First-principles data

compound & symmetry & case & method & formation energy [eV] \\
\hline
LiRhAl2 & #225 & neutral aluminum vacancy, 32-atom cell, from the pure elements & PET-OMAD-S (machine-learned potential) & 2.16 \\
NbWMo2S8 & #25 & neutral sulfur-on-molybdenum antisite (site 1 of 2), 24-atom cell, from the pure elements & PBE+D3(BJ) & 5.65 \\